With transition-state theory on rev-vdW-DF2//r²SCAN+rVV10, we obtain for the reaction HfI4 → HfI3* + I* at a full inhibitor layer of ethanol (bound by EtOH → C2H5O* + ½ H2; 6.7 per nm²), less one molecule per cell, on bare W(110) (1.48 nm² cell, gas at 10 Pa) (remark: not checked against measurements; a lower path may exist; from a constrained structure, not a true saddle; the inhibitors move aside, over an unknown barrier; the reference layer relaxed to a lower form; the top may be a constrained point on the way into the layer; with estimated vibrations) an activation energy for reaction out of the adsorbed state from the Arrhenius equation at 250 °C of 0.60 eV, a log10 of the rate constant from the adsorbed state in s⁻¹ at 250 °C of 7.2, a log k_b (base 10, backward reaction, s⁻¹) at 250 °C of 11.0 and a lg(r_f / s⁻¹) per site, reverse reaction excluded, T = 250 °C of -3.4.